At the DD-r²SCAN + one-dimensional multiphonon theory with HSE06 coupling level, a sulfur–vacancy defect pair (S_C–V_Si) in 4H-SiC (on the hexagonal site of C and the quasi-cubic site of Si, net spin 2 μB at charge 0 and 1 μB at charge -1) (remark: the spin is unsure; from an extrapolated curve; such values missed their lab check badly, and real capture can be far faster) shows a direct nonradiative multiphonon electron capture cross section at room temperature, initial charge state 0 of 3.7e-21 cm².